DFT results

1. Ir-Pt-Cu compound IrPtCu2 (space group R-3m): r2SCAN meta-GGA V/N 13 Å³/atom
2. Cs3OF (space group P21/m): r2SCAN+rVV10 m*_DOS,h 9.6 m_e, VB effective density of states at room temperature 7.4e+20 cm^-3, valence-band separation Ev1 − Ev2 0.00 eV
3. C24H20AlCl4P (space group I-4): r2SCAN+rVV10 bulk-to-shear modulus ratio 2.11, longitudinal elastic wave velocity (vl) 3.60 km/s, transverse wave speed cT 1.94 km/s, Debye velocity 2.17 km/s, Debye temperature θD 287 K, minimum lattice thermal conductivity κ_min 0.83 W/(m K)
4. Cu2MgSiSe4 (space group I-42m): r2SCAN meta-GGA bulk-to-shear modulus ratio 2.53, longitudinal elastic wave velocity (vl) 4.65 km/s, transverse wave speed cT 2.37 km/s, Debye velocity 2.65 km/s, Debye temperature θD 282 K, minimum lattice thermal conductivity κ_min 0.67 W/(m K)
5. LiAsTe2 (space group Cc): r2SCAN+rVV10 EFG tensor eigenvalue Vzz for Li 0.065 ×10²¹ V/m², (Vxx − Vyy)/Vzz at the Li site 0.25, Li quadrupolar coupling magnitude 0.063 MHz, highest pure quadrupole resonance frequency of lithium 0.032 MHz, EFG tensor eigenvalue Vzz for As -11.7 ×10²¹ V/m², (Vxx − Vyy)/Vzz at the As site 0.36
6. barium magnesium uranium sulfide Ba3MgUS6 (space group R-3c): r2SCAN+rVV10 V/N 26 Å³/atom
7. europium gadolinium beryllium oxide EuGd2BeO5 (space group P2_1/c): r2SCAN meta-GGA europium 5d occupation number per atom 0.9, VBM-referenced center of mass of the occupied Eu 5d partial DOS -5.65 eV, europium 4f occupation number per atom 6.9, VBM-referenced center of mass of the occupied Eu 4f partial DOS -0.17 eV, gadolinium 5d occupation number per atom 1.2, VBM-referenced center of mass of the occupied Gd 5d partial DOS -5.97 eV
8. Sr-Mg-In compound SrMg2In2 (space group P4/nmm): r2SCAN meta-GGA density of states at the Fermi energy 0.53 per eV per atom
9. Li2NpGeSe4 (space group P2/m): r2SCAN meta-GGA magnetic moment 0.0 μB/atom
10. lithium plutonium sulfide LiPuS2 (space group R-3m): r2SCAN meta-GGA magnitude of the spin contribution to the plutonium magnetic moment in the presence of SOC 4.54 Bohr magnetons, net spin moment with SOC 4.85 μB per formula unit
11. strontium bismuth antimonide Sr4Bi2Sb (space group I-42d): r2SCAN+rVV10 optical reflectivity R at 450 nm 38 %, optical reflectivity R at 550 nm 34 %, optical reflectivity R at 633 nm 25 %, optical reflectivity R at 650 nm 23 %
12. Y4PSeS2 (space group P2/m): r2SCAN meta-GGA centroid of the occupied S 3p PDOS (EF = 0) -5.44 eV
13. K4EuP2S8 (space group Ibam): r2SCAN+rVV10 electron density-of-states effective mass 6.0 m_e, conduction-band effective DOS at room temperature 3.7e+20 cm^-3, energy of the next same-spin conduction band above the lowest conduction band 0.00 eV, energy of the opposite-spin conduction band minimum above the CBM 0.02 eV, m*_DOS,h 18 m_e, VB effective density of states at room temperature 1.9e+21 cm^-3
14. Mg3PoSe2 (space group Cc): r2SCAN+rVV10 average Mg Bader charge 1.63 e, average Po Bader charge -1.55 e, average Se Bader charge -1.67 e
15. AgNiO(AsO4) (space group P-1): r2SCAN+U single-crystal elastic constant C11 156 GPa, single-crystal elastic constant C12 68.0 GPa, single-crystal elastic constant C13 55.9 GPa, single-crystal elastic constant C22 148 GPa, single-crystal elastic constant C23 48.3 GPa, single-crystal elastic constant C33 122 GPa
16. SrCaAs2O7 (space group P-1): r2SCAN meta-GGA electron density-of-states effective mass 0.49 m_e, conduction-band effective DOS at room temperature 8.7e+18 cm^-3, splitting between the lowest and second-lowest conduction bands 1.35 eV, effective mass of holes 16 m_e, m*_DOS,h 15 m_e, VB effective density of states at room temperature 1.5e+21 cm^-3
17. Fe3Ir2Pd (space group P4/mmm): r2SCAN meta-GGA Fermi-level DOS projected onto Fe 3d orbitals (per eV per Fe atom) 0.63, Fermi-level DOS projected onto Ir 5d orbitals (per eV per Ir atom) 0.41, Fermi-level DOS projected onto Pd 4d orbitals (per eV per Pd atom) 0.25
18. yttrium ruthenium aluminum silicide Y3RuAl3Si2 (space group P-62m): r2SCAN meta-GGA nearest-neighbour bond length d(Ru–Al) 2.65 Å, nearest-neighbour bond length d(Al–Si) 2.73 Å, nearest-neighbour bond length d(Y–Ru) 2.90 Å
19. V-Cr-Ru compound V5CrRu6 (space group Cmmm): r2SCAN meta-GGA formation energy per atom -0.3 eV atom⁻¹
20. Sc-Cu-Al compound Sc2Cu6Al5 (space group Pm-3): r2SCAN meta-GGA nearest-neighbour bond length d(Cu–Al) 2.43 Å, nearest-neighbour bond length d(Sc–Cu) 2.85 Å
21. calcium manganese iron carbide CaMnFeC2 (space group I-4m2): r2SCAN meta-GGA Fermi-level DOS projected onto Ca 3d orbitals (per eV per Ca atom) 0.20, Fermi-level DOS projected onto Mn 3d orbitals (per eV per Mn atom) 0.53, Fermi-level DOS projected onto Fe 3d orbitals (per eV per Fe atom) 1.03, Fermi-level DOS projected onto C 2p orbitals (per eV per C atom) 0.16
22. sodium gadolinium titanium oxide Na2Gd2Ti3O10 (space group I4/mmm): r2SCAN meta-GGA average QTAIM atomic volume of Na 9.2 Å³, average QTAIM atomic volume of Gd 14.5 Å³, average QTAIM atomic volume of Ti 6.6 Å³, average QTAIM atomic volume of O 13.7 Å³
23. Hf-Co-Rh compound Hf4Co3Rh (space group R-3m): r2SCAN meta-GGA unscreened plasma frequency 3.68 eV, rms electron group velocity at EF 4.61 ×10⁵ m/s, product of electrical resistivity ρ and carrier mean free path λ 17.7 ×10⁻¹⁶ Ω m², minimum plasma frequency 3.61 eV, maximum plasma frequency 3.81 eV, ρ × λ (best axis) 16.4 ×10⁻¹⁶ Ω m²
24. Y-Mg-Rh-Zn compound Y3Mg3Rh2Zn (space group P-62m): r2SCAN meta-GGA nearest-neighbour bond length d(Mg–Zn) 2.73 Å, nearest-neighbour bond length d(Mg–Rh) 2.82 Å, nearest-neighbour bond length d(Y–Rh) 2.99 Å